DFT results

Calculations on a shorted capacitor of wurtzite Al0.67Sc0.33N (0001) between Ti-ended TiN(111) electrodes (8 cation planes thick, ordered alloy with zigzag chains of the rarer cation, rock-salt TiN strained to fit the film, abrupt single-domain model, with Al in place of all the outermost cations at its top interface, polarized toward the top interface) with LDA on r²SCAN+rVV10 geometries (remark: not checked against measurements; the electrode is strained by up to 5.6%) yield a normal component of the electric field within the film (negative if directed against the polarisation) of 5.3 MV/cm.
Calculations on a wurtzite Ga0.67Sc0.33N(0001) film sandwiched between Al-terminated IrAl(001) electrodes under short-circuit conditions (film thickness: 8 cation planes, alloy order: zigzag minority-cation chains, electrodes: CsCl-type IrAl strained to the film, interfaces: abrupt, single domain) with LDA on r²SCAN+rVV10 geometries (remark: not checked against measurements) yield a normal component of the electric field within the film (negative if directed against the polarisation) of 6.2 MV/cm.